DFT results

## ZrTi2MoN4 [R3m]
PET-MAD-S 1.6 (machine-learned potential) results
formation energy: -1.51 eV per atom

## GaAl2B2N5 [R3m]
PET-OMat-S (machine-learned potential) results
formation energy: -0.84 eV per atom